Simulation summary

PBEsol predicts that MgCu$_{2}$SiS$_{2}$Se$_{2}$ [Fmm2] has a harmonic mean of the directional hole effective masses of 0.466 m₀.

PBEsol predicts that Zr$_{6}$AlO [R$\bar{3}$] has a V/N of 19 Å^3/atom.